DFT results

[PBEsol] Cu₂Be in I4/mmm (remark: doubtful): average band velocity magnitude at EF = 9.841 10⁵ m/s
[PBEsol] B2 PdMn in Pm-3m, -1.2% biaxial strain parallel to (001) (remark: not the ground state; doubtful): average band velocity magnitude at EF = 4.906 10⁵ m/s, strain energy = -1.764 meV per atom
[AM05] NiAs-type scandium monotelluride (remark: doubtful): average band velocity magnitude at EF = 2.961 10⁵ m/s
[LDA] SnAuAgIn in I-4m2 (remark: doubtful): average band velocity magnitude at EF = 9.497 10⁵ m/s
[r²SCAN] PtTa₂W in P4/mmm, at the lattice parameters of WMo₂Pt (remark: doubtful): average band velocity magnitude at EF = 4.726 10⁵ m/s
[optB86b-vdW] ZnPdSrBa in R3m, at the lattice parameters of BaSrPdAl (remark: doubtful): average band velocity magnitude at EF = 3.063 10⁵ m/s
[SOGGA] Au3Cu in Pm-3m: average band velocity magnitude at EF = 8.168 10⁵ m/s, polarization-averaged intraband plasma energy = 6.856 eV, directionally averaged resistivity–mean free path product = 11.19 10⁻¹⁶ Ω m²
[LDA] Ca2AgIn in P4/mmm (remark: doubtful): average band velocity magnitude at EF = 4.865 10⁵ m/s